Compound; Space group; System; Theory; Remark; Calculated band gap [eV]; measured
AlIn2GaN4; Cm, no. 8; +1.5% shear strain between [010] and [100]; PBE0@PBE; -; 2.32; -
Hf2N2S; P63/mmc; -3% biaxial strain in the (0001) plane; HSE06@PBE; -; 1.93; -
Mg2CdZn3Se6; P3m1, no. 156; -1% biaxial strain in the (11-20) plane; PBE0@PBE; -; 2.81; -
Rb3Na2Br5; I4/mmm; +4.5% biaxial strain in the (001) plane, other dimensions held; DFT-PBE; -; 3.65; -
InBN2; P3m1, no. 156; -; GW (G₀W₀@PBE); -; 1.29; -
silicon(IV) oxide (SiO2); C2/c, no. 15; -; DFT-PBE; -; 5.59; SiO2 (quartz, P3121): band gap = 9.0 eV (approximate)
In2AlP2As; P3m1, no. 156; on the lattice of In2GaP2As; HSE03; -; 1.24; -
WMo3S8; P-6m2, no. 187; -; PBE+D3(BJ); doubtful: the k-points may have missed a band edge, or a crossing of bands; 0.78; -
wurtzite magnesium monoxide; -; -; GW (G₀W₀@LDA); -; 5.79; MgO (rock salt, Fm-3m): band gap = 7.7 eV
ZrSn3S8; -; 2D form, +0.75% uniaxial strain in its plane, at right angles to a shortest lattice vector; PBE0@PBE; -; 2.29; -
Bi2FeAlO6; R3, no. 146; +1.5% biaxial strain in the (0001) plane; B3LYP; -; 3.22; -
MgCd2Se3; P6_3mc, no. 186; -; HSE06@PBE; -; 1.79; -
Ba2MgCl4I2; I4/mmm, no. 139; at 2 GPa; rSCAN; -; 3.78; -
hafnium germanate (HfGeO4); P-4m2, no. 115; -; GW (G₀W₀@PBE); -; 1.88; -
beta1-Cu3Al; Fm-3m, no. 225; -; AM05; -; 0.00; -
In2BP2As; Imm2, no. 44; -; GW (G₀W₀@PBEsol); -; 0.80; -